DFT results

HSE06 on r2SCAN geometries predicts that a Zn atom (bonded to 4 O; 3.25 Å from the defect) at interstitial H (charge +1; as a hydroxyl; nearest metals Zn at 2.3 Å, In at 2.6 Å, Ga at 2.6 Å, Zn at 2.7 Å and In at 3.0 Å) in non-crystalline InGaZnO₄ formed by cooling at 270 kelvin per picosecond (remark: such values missed their lab check; a learned potential made the glass; the sign means little, as η is near 1) has a ⁶⁷Zn C_Q of -19.1 MHz.

LAK on r2SCAN geometries predicts that a Zn atom (bonded to 4 O; 3.85 Å from the defect) at interstitial H (charge +1; as a hydroxyl; nearest metals In at 2.6 Å, In at 2.7 Å, Zn at 2.9 Å, In at 3.2 Å and In at 3.3 Å) in amorphous In-Ga-Zn oxide (In:Ga:Zn = 4:2:3) (remark: such values missed their lab check; a learned potential made the glass) has a ⁶⁷Zn C_Q of -14.5 MHz.

HSE06 on r2SCAN geometries gives a Zn atom (bonded to 4 O; 3.00 Å from the defect) at interstitial H (charge +1; as a hydroxyl; nearest metals Zn at 2.5 Å, Zn at 2.6 Å, Zn at 2.6 Å, Zn at 2.9 Å and Zn at 3.0 Å) in amorphous In-Ga-Zn oxide (In:Ga:Zn = 1:1:2) (remark: such values missed their lab check; a learned potential made the glass; includes a lasting rearrangement of the glass) a ⁶⁷Zn C_Q of -20.4 MHz.

HSE06 on r2SCAN geometries gives a Zn atom (bonded to 5 O at 1.96 to 2.25 Å) in amorphous In-Zn oxide (In:Zn = 1:1) (defect-free, quenched sample 3) (remark: such values missed their lab check; a learned potential made the glass) a ⁶⁷Zn C_Q of -17.7 MHz.